one-shot HSE06 on r2SCAN+rVV10 orbitals and geometries run on a free-standing (110) film of 10 cation layers cut from polar orthorhombic (Pca21) Hf0.5Zr0.5O2, polar axis c, Hf and Zr in alternate planes, bare (remark: not checked against measurements; the k-mesh can miss a band edge) finished: VBM depth below the mean vacuum level of the two faces = 6.58 eV, E_vac − E_CBM averaged over both faces = 1.37 eV, calculated electronic band gap (counting any surface states) = 5.21 eV
one-shot HSE06 on r2SCAN+rVV10 orbitals and geometries run on a free-standing (101) film of 5 cation layers cut from tetragonal (P42/nmc) HfO2, indexed on a 3.6 × 3.6 × 5.2 Å cell, with 4 × (O replaced by NH) on each face per 45 Å² cell (remark: not checked against measurements; it may have no barrier to the lower form; sensitive to the arrangement of H; only metastable; the k-mesh can miss a band edge) finished: VBM depth below the mean vacuum level of the two faces = 5.50 eV, E_vac − E_CBM averaged over both faces = 0.72 eV, calculated electronic band gap (counting any surface states) = 4.77 eV
one-shot HSE06 on r2SCAN+rVV10 orbitals and geometries run on a free-standing (111) film of 5 cation layers cut from cubic P-43m ZrO2, with 4 H2O taken up on each face per 45 Å² cell (remark: not checked against measurements; the film left that phase as it relaxed, and what it became depends on the search; some molecules are loosely bound and turn easily; sensitive to the arrangement of H; the k-mesh can miss a band edge) finished: ionization energy of the surface with the higher vacuum level = 6.86 eV, ionization energy of the surface with the lower vacuum level = 6.33 eV, E_vac − E_CBM at the surface with the higher vacuum level = 1.44 eV, electron affinity (E_vac − EC), lower-E_vac surface = 0.91 eV, calculated electronic band gap (counting any surface states) = 5.42 eV